Sb on the Sr site in triclinic F₁₂Sb₂Sr in P-1 was studied in DD-RSH-CAM, where its (+/3+) CTL above the VBM equals 4.73 eV.
Eu on Sr's site in SrSiO3 in Pm-3m (in the growth that favours it most) was studied in r²SCAN with HSE06 band edges, where its defect formation energy at the valence band maximum (q = 0) equals 0.30 eV.
Within r²SCAN + SOC, orthorhombic FrMnSe₃Y in Cmcm is found to have a μ_orb of Mn (spins ∥ [0.05 1 0]) of 0.020 μ_B and a m_orb(Mn) for M ∥ [1 0 0] of 0.018 μ_B.
monoclinic IrNi₂Pt₂Rh₂ in C2/m was studied in r²SCAN + SOC, where its μ_orb of Ni (spins ∥ [1 0 0.43]) equals 0.056 μ_B, its μ_orb of Rh (spins ∥ [1 0 0.43]) equals 0.067 μ_B, its μ_orb of Ir (spins ∥ [1 0 0.43]) equals 0.045 μ_B, its μ_orb of Pt (spins ∥ [1 0 0.43]) equals 0.058 μ_B, its μ_orb of Ni (spins ∥ [−0.13 0 1]) equals 0.040 μ_B and its μ_orb of Rh (spins ∥ [−0.13 0 1]) equals 0.051 μ_B.
Within r²SCAN, a Cu atom occupying an Al site in melt-quenched amorphous Al–N (50 at.% Al and 50 at.% N) (site-to-site average) (remark: the same calculation in HSE06 failed its lab check in oxides; a learned potential made the glass) is found to have a (2-/-) CTL above the VBM of 1.82 eV.
Within r²SCAN with HSE06 band edges, Ca on Bi's site in CaBi2Ta2O9 in Cmc21 is found to have a no. of unpaired electrons for defect charge +2 of 1, a no. of unpaired electrons for defect charge +1 of 0.00 and a no. of unpaired electrons for defect charge -1 of 0.00.
An oxygen divacancy in α-quartz germania was studied in HSE06 (remark: v_O–v_O(+4) may not be converged; v_O–v_O(+2) may not be converged), where its (2+/4+) CTL above the VBM equals 2.28 eV and its (2+/4+) CTL below the CBM equals 3.28 eV.
Within r²SCAN, MgPtGa2 in Cmcm is found to have a Vzz at the Pt nucleus of 5.55 ×10²¹ V/m² and a Pt quadrupolar asymmetry parameter ηQ of 0.67.
SrAu2Zn5 in Immm was studied in r²SCAN, where its unsigned quadrupole coupling constant (QCC) of Au equals 175 MHz and its frequency of the uppermost Au NQR line equals 91.8 MHz.
AgSn4(PO4)6 in P-1 (at 300 K) was studied in r²SCAN, where its κL along a in a single 100 nm grain equals 1.4 W/m-K, its lattice thermal conductivity κL of an individual 100 nm crystallite along the b axis equals 1.4 W/m-K and its intragranular κ_lat along the c axis (grain size 100 nm) equals 1.6 W/m-K.
P-type carriers in tetragonal NiPd₃S₄ in P4₂/m was studied in HSE06 + SOC, where its absolute Seebeck coefficient S(T = 300 K) at doping level N = 1e+18 cm⁻³ equals 508 μV K⁻¹, its absolute Seebeck coefficient S(T = 300 K) at doping level N = 1e+19 cm⁻³ equals 312 μV K⁻¹, its absolute Seebeck coefficient S(T = 300 K) at doping level N = 1e+20 cm⁻³ equals 139 μV K⁻¹ and its absolute Seebeck coefficient S(T = 300 K) at doping level N = 1e+21 cm⁻³ equals 80 μV K⁻¹.
Au-197 Moessbauer spectrometry of orthorhombic Al₄AuY in Cmcm was studied in r²SCAN, where its gold quadrupole splitting Δ equals 0.77 mm/s, its Vzz at the Au nucleus equals 7.18 ×10²¹ V/m² and its Au quadrupolar asymmetry parameter ηQ equals 0.17.
Within r²SCAN, monoclinic Fe₂Ga₅Ti₄ in P2/m is found to have a mean spins by Hirshfeld partitioning (Fe) of 1.30 μB.
a film of cubic Mg₂Ge(111) on cubic Si(111) was studied in r²SCAN+rVV10, where its work per unit area to separate the interface into two free surfaces equals 1.35 J m-2 and its interfacial dipole equals -1.75 eV.
Within r²SCAN+rVV10, monoclinic AuBa₆I₃P₂ in C2/m is found to have a shortest Ba–P distance of 3.18 angstrom, a shortest Ba–Au distance of 3.26 angstrom and a shortest Ba–I distance of 3.60 angstrom.
Within r²SCAN shifted to the HSE06 gap, rhombohedral Ca₃GeN₃ in R-3 is found to have a direct absorption coefficient at 589 nm of 11 per μm and a maximum theoretical PV efficiency for a 0.5-micrometer-thick absorber (direct absorption only) of 20.0 %.
Within r²SCAN+rVV10, tetragonal Br₂Pa₂Rb₃S₅ in I4/mmm is found to have a density of states at the Fermi level of 0.93 per eV per atom and a γ_band of 26.3 mJ/(mol K²).
Within r²SCAN, monoclinic AsIrP in P2₁/c is found to have a Vzz at the Ir nucleus of 20.6 ×10²¹ V/m², an Ir quadrupolar asymmetry parameter ηQ of 0.65, an unsigned quadrupole coupling constant (QCC) of Ir of 406 MHz and a frequency of the uppermost Ir NQR line of 216 MHz.
Within r²SCAN, monoclinic AuK₄O₈Tl₃ in C2/m is found to have a Vzz at the Au nucleus of -7.75 ×10²¹ V/m², an Au quadrupolar asymmetry parameter ηQ of 0.75, an unsigned quadrupole coupling constant (QCC) of Au of 102 MHz and a frequency of the uppermost Au NQR line of 55.8 MHz.
tetragonal O₄PtSn in I4₁md was studied in r²SCAN, where its √⟨u_c²⟩ of Pt at 298 K equals 0.042 angstrom, its 298 K rms displacement ⟨u_⊥c²⟩^(1/2) of platinum atoms equals 0.048 angstrom, its √⟨u_c²⟩ of Sn at 298 K equals 0.047 angstrom, its 298 K rms displacement ⟨u_⊥c²⟩^(1/2) of tin atoms equals 0.057 angstrom, its √⟨u_c²⟩ of O at 298 K equals 0.058 angstrom and its 298 K rms displacement ⟨u_⊥c²⟩^(1/2) of oxygen atoms equals 0.089 angstrom.
melt-quenched amorphous Sb₀.₅₃Te₀.₂₇Se₀.₂ was studied in r²SCAN with HSE06's shift (remark: a learned potential made the glass; this method failed a lab check: Tauc gap, between like materials), where its calculated Tauc gap equals 0.565 eV.
Within r²SCAN, Ir-193 Moessbauer spectrometry of cubic BiIrTi₆ in Pm-3 is found to have an iridium quadrupole splitting Δ of -0.10 mm/s, a Vzz at the Ir nucleus of -0.58 ×10²¹ V/m² and an Ir quadrupolar asymmetry parameter ηQ of 0.82.
AgPbMn2Cl8 in P-1 was studied in r²SCAN, where its magnon stiffness constant D equals 152 meV Å² and its exchange stiffness equals 1.9 pJ/m.
Holes in Ge3As2Te6 in R-3m was studied in r²SCAN + SOC (remark: The undoped crystal's own electrons and holes change the coefficient by 10 μV/K or more up to 10¹⁸ per cm³ at 300 K, up to 10¹⁹ at 600 K and up to 10²⁰ at 900 K, and the second set's often at heavier doping and lower temperature too. Those values hang on the gap, and on giving electrons and holes the same relaxation time. r2SCAN usually makes a gap too narrow), where its absolute Seebeck coefficient S(T = 600 K) at doping level N = 1e+18 cm⁻³ equals 78 μV K⁻¹, its absolute Seebeck coefficient S(T = 600 K) at doping level N = 1e+19 cm⁻³ equals 161 μV K⁻¹, its absolute Seebeck coefficient S(T = 600 K) at doping level N = 1e+20 cm⁻³ equals 214 μV K⁻¹ and its absolute Seebeck coefficient S(T = 600 K) at doping level N = 1e+21 cm⁻³ equals 75 μV K⁻¹.